Computed values

Formula & Symmetry & System & Method & Remark & Result \\
\hline
MoOF$_{4}$···B(OH)(OSiH$_{3}$)$_{2}$ pre-reactive complex leading to Mo(OB(OSiH$_{3}$)$_{2}$)(OH)F$_{4}$ in the gas phase & - & singlet; second reactant: a molecular model of boron's hydroxyl; surface modeled: silica & PBE0-D3(BJ)//ωB97X-D3(BJ) & not checked against measurements & enthalpy at 298 K with respect to the infinitely separated reactants -53.0 kJ/mol \\
amorphous InGaZnO_x (In/Ga/Zn molar ratio 2/1/1) & - & Ga atom (bonded to 4 O; to 5 O without the defect; 3.95 Å from the defect) at an O vacancy (charge +2; the missing O was bonded to 4 In; nearest metals In at 2.1 Å, In at 2.5 Å, In at 2.6 Å, In at 2.7 Å and Zn at 3.6 Å) & DFT-r2SCAN & such values missed their lab check; a learned potential made the glass & NQCC C_Q for Ga-71 22.0 MHz; EFG asymmetry parameter η 0.56 \\
low-density amorphous InGaZnO$_{4}$ (5.53 g/cm³) & - & In atom (bonded to 4 O at 2.03 to 2.08 Å), quenched sample no. 6, free of defects & r2SCAN with semicore states & such values missed their lab check, which had only other elements; a learned potential made the glass & ¹¹⁵In quadrupolar coupling constant C_Q -199 MHz \\
reaction Ir(acac)3* → Ir(CH3C(O)CC(CH3)O)(acac)2* + H* on Ir(111) precovered with 5.0 O per nm² & - & 1.61 nm² cell, acac: acetylacetonate & harmonic transition-state theory on optB88-vdW//rev-vdW-DF2 & the same calculation in rev-vdW-DF2 missed its lab check on clean surfaces' barriers; may be too fast, as any rise to the separated fragments isn't counted & log₁₀ of the forward rate constant k$_{f}$ (s⁻¹) at 200 °C 5.1; log₁₀ of the forward rate constant k$_{f}$ (s⁻¹) at 300 °C 6.5; log₁₀ of the forward rate constant k$_{f}$ (s⁻¹) at 400 °C 7.5 \\
reaction Al(OH)⁺(g) → Al⁺(g) + OH(g) & - & - & ωB97M-V//ωB97X-D3(BJ) & not checked against measurements & ΔE$_{diss}$(0 K) 2.27 eV \\
Ru2Al3 & I4/mmm & interstitial Ru, in an open site, not as a dumbbell, lowest such form found & DFT-r2SCAN & - & defect relaxation volume (125-site supercell) 25.1 Å³ \\
PCl$_{3}$ on amorphous Al$_{2}$O$_{3}$ with 7.2 OH/nm² & - & molecular adsorption, coverage 0.90 nm⁻² & r2SCAN+rVV10 & not checked against measurements; one small patch, and a learned potential made the glass; the surface is metastable, as it has a lower form; at best metastable, as a reacted form is lower in r2SCAN+rVV10 & ΔE$_{ads}$ (negative means binding) -0.74 eV \\
amorphous Si3N4 & - & reaction Si-N + HF → Si-F + H-N of one molecule with one Si-N bond, lowest found in a search over such bonds & PBE0-D3(BJ) on r2SCAN+rVV10 geometries & the same calculation in r2SCAN+rVV10 missed its lab check on reaction energies; a learned potential made the glass; the attacked bond doesn't fully break & energy change on reaction, starting from the free gas and the gas-free glass (negative when favoured) -1.94 eV \\
β-Ga$_{2}$O$_{3}$ & - & P on the Ga site, Ga_tet site, +2 charge state, n$_{def}$ = 1×10²⁰ cm⁻³, scattering by free carriers not included & HSE06 (partly with r2SCAN force constants) + T-matrix and Boltzmann transport & the same calculation in r2SCAN missed its lab check on dopants that give free carriers; the longest shear waves are probably too slow & average phonon-defect scattering rate at 1 THz due to the mass difference only 0.023 ns⁻¹ \\
Ta(HI)(NH)* decomposition to Ta(NH)* and HI* over the N-terminated (10-11) facet of epsilon-TaN & - & - & r2SCAN+rVV10//rev-vdW-DF2 & this method puts whole depositions too far uphill & reaction energy relative to isolated adsorbed species, without coadsorbate interactions -0.20 eV \\
rhombohedral MoS$_{2}$ & - & N on the S site, 3a site, CN = 3 (Mo), d$_{avg}$ = 2.40 Å & r2SCAN+rVV10 with HSE06 band edges & this method missed its lab check & highest stable charge state 0.00 e; lowest stable defect charge state -1 e \\
SiH$_{3}$ adlayer on the Si-terminated Mo$_{3}$Si (110) facet & - & in-plane cell area 1.35 nm² & rev-vdW-DF2 & lies above a mixture of thinner and denser layers in rev-vdW-DF2 & Φ(θ = 7.4 nm⁻²) 4.59 eV; mean Bader charge per adsorbate at 7.4 per nm² -0.14 e \\
bare W(110) surface & - & reaction MoCl5 → MoCl4* + Cl* at a full inhibitor layer of 1,3-diisopropylimidazol-2-ylidene (bound by IiPr → C9H15N2* + ½ H2; 1.3 per nm²), less one molecule per cell,, A = 1.48 nm² per cell & rev-vdW-DF2//r2SCAN+rVV10 & not checked against measurements & E(adsorbed products) − E(separated reactants) -6.44 eV \\
clean Si(001)-(2×1) with one subsurface As atom just below the reaction site & - & reaction SiH4(g) → SiH3* + H* (dissociative adsorption) at the two atoms of one dimer (bare Si and bare Si), A = 2.36 nm² per surface cell & rev-vdW-DF2//r2SCAN+rVV10 & r2SCAN+rVV10 missed its lab check on barriers & E$_{a}$ (relative to the adsorbed state) 0.42 eV; ΔE‡ measured from the infinitely separated reactants 0.06 eV; ΔE‡_rev 1.92 eV; effective energy barrier (largest climb from any state to any later state on the path) 0.42 eV \\
the reaction BH2N(CH3)2* → BHN(CH3)2* + H* on Mo(110) & - & - & harmonic transition-state theory on optB88-vdW//rev-vdW-DF2 & the same calculation in rev-vdW-DF2 missed its lab check on barriers & log₁₀ of the forward rate constant k$_{f}$ (s⁻¹) at 200 °C 9.2; log₁₀ of the forward rate constant k$_{f}$ (s⁻¹) at 300 °C 10.0; log₁₀ of the forward rate constant k$_{f}$ (s⁻¹) at 400 °C 10.6; log10 of the reverse rate constant in s⁻¹ at 300 °C, per site at unit coverages 8.8; base-10 logarithm of the reactive sticking coefficient at 300 °C 0.0 \\
one molybdenum atom on an unsupported InSe monolayer with one selenium vacancy on the upper side & - & saddle-point geometry for through-sheet diffusion & r2SCAN+rVV10 & the highest hop lies on one face, not in the crossing & deformation energy of the sheet 0.87 eV \\
amorphous indium-zinc oxide (1:5 In:Zn) & - & Zn atom (bonded to 4 O; 2.39 Å from the defect) at interstitial H (charge -1; as a hydroxyl; nearest metals In at 2.3 Å, Zn at 2.4 Å, Zn at 2.5 Å, Zn at 2.5 Å and Zn at 2.6 Å) & LAK on r2SCAN geometries & such values missed their lab check; a learned potential made the glass; metals trap two of the electrons, and in HSE06 such forms are almost never as stable as charge +1 & ⁶⁷Zn NQCC (C_Q) -17.2 MHz \\
α-cristobalite SiO$_{2}$(101) with an F coverage of 4.9 nm⁻² & - & reaction Si* + F* + HI(g) → SiI* + HF(g) at a top Si atom (originally bonded to 3 O and 1 F), surface area of 1.63 nm² per cell & rev-vdW-DF2//r2SCAN+rVV10 & not checked against measurements & reaction energy for uptake of the ligand 0.68 eV \\
BN & F-43m & As interstitial defect, [defect] = 1×10²⁰ cm⁻³, q = +3, ignoring scattering from mobile carriers & PBEsol (partly with r2SCAN force constants) + T-matrix and Boltzmann transport & the same calculation in r2SCAN missed its lab check on dopants that give free carriers; the defect's scattering is probably a little low & κ$_{lat}$ at 300 K with boundary scattering (L = 20 nm) 46.5 W/(m K); κ$_{lat}$ at 300 K with boundary scattering (L = 100 nm) 89.3 W/(m K); κ$_{lat}$ at 300 K with boundary scattering (L = 1000 nm) 133 W/(m K) \\
the C11b WSi2(110) / 7.1 O atoms per nm² / C11b WSi2(110) junction & - & listed from the bottom up, close-packed rows parallel & DFT-r2SCAN & an idealized interface; a lower structure may exist & q$_{Bader}$(O), interlayer average -1.64 e; smallest distance between an oxygen atom and any silicon atom 1.63 Å; smallest distance between an oxygen atom and any tungsten atom 2.01 Å \\
bare Cu(111) & - & reaction HfCp(NMe2)3 → C11H22HfN3* + H* (by C-H scission; HfCp(NMe2)3 = (cyclopentadienyl)tris(dimethylamido)hafnium) at a full inhibitor layer of ethanol (bound by EtOH → C2H5O* + ½ H2; 4.7 per nm²), 1.48 nm² cell & optB88-vdW//r2SCAN+rVV10 & not checked against measurements; the inhibitors move aside, over an unknown barrier & transition-state level, with the zero of energy at the separated reactants 0.56 eV; activation energy E$_{a}$ referenced to the adsorbed state 1.34 eV; shift of the transition-state energy by the inhibitor, inhibited less uninhibited surface, each at its best site 1.09 eV \\
decomposition of surface-bound Ru(PF$_{3}$)$_{4}$ to Ru(PF$_{3}$)$_{3}$* and PF$_{3}$* on Ru/Si-terminated CsCl-type RuSi (110) & - & - & r2SCAN+rVV10//rev-vdW-DF2 & the same calculation in rev-vdW-DF2 missed its lab check; the saddle has no imaginary mode on a rigid slab & transition-state energy relative to the adsorbed reactant 0.01 eV \\
1.5% biaxially compressed SiO$_{2}$/Si(001) & - & O atom (bonded to 2 Si at 1.63 to 1.65 Å with an angle of 132°; 3.3 Å from the defect's centre; 1.8 Å into the amorphous SiO2 from the interface) at an O vacancy (charge 0; 0.4 Å into the Si from the interface) in a stack & r2SCAN ΔSCF on HSE06 geometries & atoms' shifts narrowly missed their lab check; one small model of the interface & O 1s core-electron binding energy shift (ΔCEBE), zeroed at the interior average of the amorphous SiO$_{2}$ film without the defect -0.76 eV \\
perovskite-type SrTiO$_{3}$ in which hafnium replaces 5 of the titanium atoms in 8 formula units & - & one SQS supercell relaxed to zero stress, P1 symmetry, pseudocubic a ≤ b ≤ c & r2SCAN+rVV10 & not checked against measurements; omits the quantum motion that keeps real SrTiO3 non-polar; includes local shifts around the defects & mean polar off-centring of titanium along the a axis 0.077 Å; mean polar displacement Δ_Ti along b 0.075 Å; mean Ti polar displacement ⟨u$_{c}$⟩ 0.005 Å \\